Calculated properties

Within r2SCAN+rVV10, Mo impurity at the coincidence-matched Ru(0001)/bilayer-graphene heterointerface (most stable site, one solute atom per 0.82 nm², matched at 13:16 surface cells, rotated by 13.9°, graphene strained by -1% and -1%) (remark: an idealized interface, with no sites tried inside the graphene) is found to have a shortest Mo-Ru distance from the solute of 2.57 Å, a Bader charge of the Mo solute of 0.92 e and a Mo solute Voronoi volume of 13.4 Å3.